First-principles data

Within DFT-r2SCAN, La2CuAu3 [Pmm2] is found to have an electrons per atom (filled shells, La 5d) of 2.2, a band centre from the Fermi level (filled shells, La 5d) of -2.65 eV, an electrons per atom (filled shells, La 4f) of 0.2, a band centre from the Fermi level (filled shells, La 4f) of -2.28 eV, an electrons per atom (filled shells, Cu 3d) of 9.7 and a band centre from the Fermi level (filled shells, Cu 3d) of -2.73 eV.